{"compound": "Ni2PtFe", "space_group": "Pmm2", "system": "under biaxial strain of -3% in the (001) plane", "method": "DFT-PBE", "longest distance from Fe to its first shell of neighbours [Å]": 2.730, "strain normal to the (001) plane [%]": 3.433}
{"compound": "Bi2OsFeI2", "space_group": "P2/m", "system": "under biaxial strain of +1.5% in the (100) plane", "method": "DFT-PBEsol", "longest distance from Fe to its first shell of neighbours [Å]": 2.701, "strain normal to the (100) plane [%]": -1.249}
{"compound": "Ni5Co4Fe3", "space_group": "Pmm2", "method": "DFT-PBEsol", "longest distance from Fe to its first shell of neighbours [Å]": 2.477}
{"compound": "PtCo6Fe5", "space_group": "Pmmm", "method": "DFT (LDA)", "longest distance from Fe to its first shell of neighbours [Å]": 2.898}
{"compound": "NiPd2CoFe2", "space_group": "Amm2", "system": "uniaxial strain ∥ [010]: +1.5%", "method": "DFT-PBE", "longest distance from Fe to its first shell of neighbours [Å]": 2.698, "mean transverse strain [%]": -0.572}
{"compound": "Co2Fe3", "space_group": "Fmmm", "system": "under biaxial strain of -2% in the (100) plane", "method": "DFT-PBEsol", "longest distance from Fe to its first shell of neighbours [Å]": 2.430, "strain normal to the (100) plane [%]": 2.835}
{"compound": "NiCoFe2", "space_group": "Pmmm", "system": "under biaxial strain of -2% in the (001) plane", "method": "DFT (LDA)", "longest distance from Fe to its first shell of neighbours [Å]": 2.510, "strain normal to the (001) plane [%]": 1.278}
{"compound": "goethite (HFeO2)", "space_group": "Pnma", "system": "uniaxial strain ∥ [100]: +0.5%", "method": "DFT-PBE", "longest distance from Fe to its first shell of neighbours [Å]": 2.163, "mean transverse strain [%]": -0.153}
{"compound": "Al2FeLa3O9", "space_group": "Cmmm", "system": "under biaxial strain of +3% in the (001) plane", "method": "DFT-PBEsol", "longest distance from Fe to its first shell of neighbours [Å]": 2.016, "strain normal to the (001) plane [%]": -1.034}
{"compound": "Cr4FeMgO8", "space_group": "Imm2", "system": "uniaxial strain ∥ [100]: +0.75%", "method": "DFT-PBE", "longest distance from Fe to its first shell of neighbours [Å]": 1.990, "mean transverse strain [%]": -0.261}
{"compound": "Pt2FeMn", "space_group": "Pmmm", "system": "uniaxial strain ∥ [010]: +1.6%", "method": "DFT-PBE", "longest distance from Fe to its first shell of neighbours [Å]": 2.760, "mean transverse strain [%]": -0.584}
{"compound": "Co9Fe", "space_group": "Amm2", "system": "uniaxial strain ∥ [010]: -3%", "method": "DFT-PBE", "longest distance from Fe to its first shell of neighbours [Å]": 2.538, "mean transverse strain [%]": 0.957}
{"compound": "Ni2Co2RuFe", "space_group": "Pm", "system": "uniaxial strain ∥ [010]: +2%", "method": "DFT-PBE", "longest distance from Fe to its first shell of neighbours [Å]": 2.589, "mean transverse strain [%]": -0.599}
{"compound": "Fe4Se3Te", "space_group": "Pmm2", "system": "+2% biaxial strain in the (001) plane", "method": "DFT-PBEsol", "longest distance from Fe to its first shell of neighbours [Å]": 2.596, "strain normal to the (001) plane [%]": -1.397}
{"compound": "Ni2PdCoFe4", "space_group": "Amm2", "system": "under biaxial strain of +1.5% in the (001) plane", "method": "DFT-PBEsol", "longest distance from Fe to its first shell of neighbours [Å]": 2.660, "strain normal to the (001) plane [%]": -1.233}
{"compound": "NiPdPtFe9", "space_group": "Amm2", "system": "under biaxial strain of -4.5% in the (100) plane", "method": "DFT-PBEsol", "longest distance from Fe to its first shell of neighbours [Å]": 2.657, "strain normal to the (100) plane [%]": 6.772}